DFT results

According to r2SCAN, Pb4SnSe5 [C2/m] (remark: doubtful) has a hole effective mass m_h* harmonically averaged over directions of 0.111 m_e.
At the r2SCAN level, CsClF6 [R-3m] (+2% uniaxial strain along [11-20], other dimensions held) shows an ε_s of 8.
At the HSE06 level, PtNiSi2 [Pmc21] shows an E_f of -0.7 eV per atom.
At the optB88-vdW level, MoSeTe [P3̄m1, trigonal] shows a lowest zone-center optical phonon frequency (negative if imaginary) of 21.58 cm^-1.
According to PBEsol, CaGaAlSe₂S₂ [P2₁, monoclinic] (+0.8% biaxial strain in the (010) plane) has a lowest zone-center optical phonon frequency (negative if imaginary) of 10.89 cm^-1.
According to AM05, Sr2BiCl [R-3m] has a hole effective mass m_h* harmonically averaged over directions of 0.316 m_e, an isotropic shear modulus μ (Hill approximation) of 13.22 GPa, an E_Hill of 33.74 GPa, a second-order elastic constant C11 of 51.22 GPa and a second-order elastic constant C12 of 22.76 GPa.
According to revTPSS, Zr₂N₂Te [P6₃/mmc, hexagonal] (at 5 GPa) has a D(E) averaged from about 0.2 eV below to about 0.2 eV above E_F of 0.100 states/eV per atom.
According to r2SCAN+SOC, LuPdP [Amm2] has a D(E) averaged from about 0.4 eV below to about 0.4 eV above E_F of 0.332 states/eV per atom.
At the r2SCAN level, the strontium nitride Sr₃N₂ [P3̄m1, trigonal] shows a D(E) averaged from about 0.2 eV below to about 0.2 eV above E_F of 0.857 states/eV per atom.
According to PET-MAD-S 1.6 (machine-learned potential), Zn₄SeSPo₂ [I4̄, tetragonal] (+3% uniaxial strain along [110]) has an atomic volume of 26 Å³ per atom.
At the PBEsol level, the cadmium magnesium zinc telluride Cd₂Mg₃ZnTe₆ [P1, triclinic] (remark: without LO-TO splitting) shows a maximum zone-center phonon frequency (no LO-TO splitting) of 259 cm^-1.
According to rVV10, chalcopyrite CuBSe₂ [I4̄2d, tetragonal] (+1% biaxial strain in the (001) plane) has a strain energy per atom of 1.286 meV per atom and a mean in-plane stress σ_∥ (positive = tensile) of 1.166 GPa.
At the PBEsol level, Mg2SeTe [I-42d] (-1.2% biaxial strain in the (001) plane) (remark: without LO-TO splitting) shows a maximum zone-center phonon frequency (no LO-TO splitting) of 306 cm^-1.
According to r2SCAN, the titanium copper boride Ti₂CuB₂ [Cmmm, orthorhombic] has an a of 3.007 Å, a cell length b of 10.79 Å, a c-axis length of 3.315 Å, a D_calc of 5.582 g/cm³ and an average nearest-neighbour interatomic distance of 2.087 Å.
According to r2SCAN, Al₅P₂As₂Sb [Imm2, orthorhombic] has a hole effective mass m_h* harmonically averaged over directions of 0.336 m_e.
According to r2SCAN0, K₃Cl₂Br [P3̄m1, trigonal] has a calculated VBM–CBM gap of 6.8 eV.
At the PET-OMat-S (machine-learned potential) level, YIrSi3 [I4mm] shows a lowest zone-center optical phonon frequency (negative if imaginary) of 112.8 cm^-1.
According to HSE06, ZrWN [Imma] has a calculated VBM–CBM gap of 0.0 eV.
At the r2SCAN level, Na2CdZn3AlGaTe8 [P1] shows a CBM effective mass of 0.16 m_e.
At the PBEsol level, Mg₃NBi [Pm3̄m, cubic] (at 15 GPa) shows a lowest zone-center optical phonon frequency (negative if imaginary) of 176.3 cm^-1, a direction-averaged lattice contribution to the thermal conductivity at 300 K of 12.06 W m⁻¹ K⁻¹ and a κ_l,avg (300 K, no isotope scattering) of 12.56 W m⁻¹ K⁻¹.
At the vdW-DF2 level, O1-NiO₂ (+1.6% uniaxial strain along [1-100]) (remark: doubtful: it relaxed to a cell whose proportions differ from the given one's by over 8%) shows an atomic volume of 11 Å³ per atom.
At the PBEsol level, the zinc tantalum vanadium oxide ZnTaVO₆ [P1, triclinic] (+3% biaxial strain in the (001) plane, other dimensions held) (remark: without LO-TO splitting) shows a maximum zone-center phonon frequency (no LO-TO splitting) of 975 cm^-1.
At the PBEsol level, SrPt₂Zn₃ intermetallic [P6/mmm, hexagonal] (+3.38% shear strain between [11-20] and [1-100]) shows a lowest zone-center optical phonon frequency (negative if imaginary) of 82.42 cm^-1.
According to r2SCAN, CsC₂O₂ [C2/m, monoclinic] (+1.2% uniaxial strain along [010]) has an atomic volume of 19 Å³ per atom.
According to PBEsol, Mo4InGeC2 [P-6m2] has an E_f of -0.1 eV per atom.
According to LDA, the scandium cadmium bismuth oxide ScCd₂BiO₆ [R3, rhombohedral] has a hole effective mass m_h* harmonically averaged over directions of 2.599 m_e.
At the HSE06 level, BeCu2Cl4 [I-42m] (at 4 GPa) shows an a of 5.195 Å, a D_calc of 3.514 g/cm³, an average nearest-neighbour interatomic distance of 2.088 Å, a smallest first-neighbour distance of chlorine of 2.005 Å, a maximum distance from Cl to its first-shell neighbors of 2.294 Å and a volume strain ε_V of -11.14 %.
According to PBEsol, D019 Fe3Ga [P63/mmc] (-0.8% biaxial strain in the (10-10) plane) has a lowest zone-center optical phonon frequency (negative if imaginary) of 137.4 cm^-1.
According to r2SCAN, Sr2BaIn [P4mm] has an E_f of -0.3 eV per atom.
At the PBEsol level, Ga3AlAsSb3 [P3m1] (-3% uniaxial strain along [11-20]) shows an atomic volume of 27 Å³ per atom.
At the r2SCAN level, BaIr2Ru [R3m] shows an E_f of 0.0 eV per atom.
At the r2SCAN level, K₂HOCl [P2₁/m, monoclinic] shows a calculated smallest direct gap of 4.501 eV.